When Na2AgTlBr5Cl (space group P1) is calculated with PBEsol, the incompressibility is 26 GPa.

We ran PET-OMat-S (machine-learned potential) on MgNi2O3 (space group C2/m) and found that its incompressibility is 168 GPa.